{"compound": "decomposition of surface-bound CHNH2 to surface-bound NH2 and CH on silicon-terminated CoSi2(111)", "method": "harmonic transition-state theory on RPBE//rev-vdW-DF2", "log10(k_1/s⁻¹), forward step, T = 200 °C": 5.3, "log10(k_1/s⁻¹), forward step, T = 300 °C": 6.7, "log10(k_1/s⁻¹), forward step, T = 400 °C": 7.7, "base-10 logarithm of the per-site reverse rate constant in s⁻¹ at 300 °C and unit coverages": 5.7}
{"compound": "reaction TeO2Br(g) → TeO2(g) + Br(g)", "method": "CCSD(T)//ωB97X-D3(BJ)", "remark": "not checked against measurements", "bond cleavage energy at 0 K [eV]": 0.57}
{"compound": "(Ca, F) co-doped anatase TiO2 (1 Ca_Ti + 2 F_O in 16 f.u.)", "system": "lowest-energy configuration in the search, zero-stress geometry, symmetry P-4m2, a ≤ b along the parent anatase axes", "method": "PBEsol on r²SCAN+rVV10 geometries", "remark": "not checked against measurements", "average BEC of O along a [e]": -3.09, "average O Born charge Z* parallel to b [e]": -3.09, "mean Born effective charge Z*_cc of O [e]": -2.83, "average BEC of F along a [e]": -2.15, "average F Born charge Z* parallel to b [e]": -2.15, "mean Born effective charge Z*_cc of F [e]": -0.92}
{"compound": "α-cristobalite SiO2(101) slab with single (Q3) silanols at a coverage of 4.9 nm⁻²", "system": "Si atom (in C2H7NSi; bonded to H and N, and to O of the surface) of the adsorbed product of the step O-SiH(NMe2)2* + H → O-SiH(NMe2)* + HNMe2 (earlier: SiH(NMe2)3 binds at O-H and loses NMe2 as HNMe2), surface concentration Γ = 0.61 nm⁻²", "method": "PBEsol ΔSCF on r²SCAN+rVV10 geometries", "remark": "its lab check passed, but had no case like this; the product may have lower forms", "Si 2p3/2 BE (vs. E_vac of the adsorbate-free surface, one-point calibration to experiment) [eV]": 107.61, "binding energy offset of the silicon 2p3/2 photoemission peak from the substrate's own peak [eV]": -0.80}